Calculated properties

[r2SCAN] BaCu2O3 (space group P4_12_12): ΔH_f = -1.46 eV/atom
[r2SCAN+U] NaFeO2 (space group C2221): ΔH_f = -1.67 eV/atom; vs measured: NaFeO2 (orthorhombic, Pna21): formation enthalpy = -1.809 eV/atom (298 K)
[r2SCAN] CuMnF5 (space group P-1): ΔH_f = -2.38 eV/atom
[r2SCAN] Mg2P2O7·2H2O (space group C2): ΔH_f = -2.13 eV/atom
[r2SCAN+U] α-cadmium(II) chromate: ΔH_f = -1.64 eV/atom
[r2SCAN+rVV10] Na6PdI8 (space group I4/mmm): ΔH_f = -1.19 eV/atom
[PBE] AgAsS2 (space group P2_1): ΔH_f = -0.09 eV/atom
[r2SCAN] Ce2Cu2LiSi3 (space group Cmcm): ΔH_f = -0.57 eV/atom
[r2SCAN+U+rVV10] Cl7Co2W (space group P2/c): ΔH_f = -1.03 eV/atom
[r2SCAN+rVV10] chloryl fluoride (space group P2_12_12_1): ΔH_f = -0.32 eV/atom
[r2SCAN] Li2BaEuSb2 (space group P-3m1): ΔH_f = -1.13 eV/atom
[r2SCAN] AlSbSrTe4 (space group Imma): ΔH_f = -0.68 eV/atom
[PBE] LaB3C3 (space group Pm-3n): ΔH_f = -0.09 eV/atom
[PBE] AlBe4O7Y (space group F-43m): ΔH_f = -2.90 eV/atom
[r2SCAN+rVV10] Cr2O5 (space group Pmmn): ΔH_f = -1.88 eV/atom
[r2SCAN+rVV10] thallium(I) metaphosphate (space group P-42_1c): ΔH_f = -2.01 eV/atom